Calculated properties

| Compound | System | Functional | Remark | Mean F-Ta ICOHP for added F bonded to 1 Ta [eV] | Mean fluorine–tantalum bond order (ICOBI) for added fluorine bound to 1 Ta |
|---|---|---|---|---|---|
| initially unpassivated cubic TaN(100) with fluorine adsorbed to an areal density of 7.8 atoms/nm² | surface unit cell of 0.77 nm² | r2SCAN+rVV10 | from a provisional projection; r2SCAN+rVV10's magnetism here may be an artefact; the starting surface has a lower form | -7.21 | 0.83 |